Task: estimate the r2SCAN result for GaV2O4 (space group I41/amd).
Answer: Neel temperature 525 K, mean field temperature 832 K, Curie Weiss temperature -513 K, magnon bandwidth 230 meV, fastest magnon speed 50 km/s and slowest magnon speed 37 km/s

Q: What does r2SCAN give for the Y-Cu-Au-Ga compound YCuAuGa$_{2}$ (space group P4/nmm, no. 129)?
A: The absorption of a small sphere in water (400 to 700 nm) is 22 μm²/μm³ and the absorption of a small sphere in water (700 to 1350 nm) is 4.9 μm²/μm³.

Task: estimate the r2SCAN result for HfTiNi2Sn2 (space group Pm).
Answer: nearest neighbours (Ni–Sn) 2.53 Å, nearest neighbours (Ti–Ni) 2.55 Å and nearest neighbours (Hf–Ni) 2.61 Å

Q: What does r²SCAN+rVV10 give for C$_{12}$H$_{28}$N$_{4}$O$_{2}$P$_{2}$ (space group P$\bar{1}$, no. 2)?
A: The bulk over shear modulus is 1.73, the longitudinal sound speed is 3.81 km/s, the transverse sound speed is 2.18 km/s, the mean sound speed is 2.42 km/s, the Debye temperature is 353 K and the minimum lattice thermal conductivity is 1.1 W/(m K).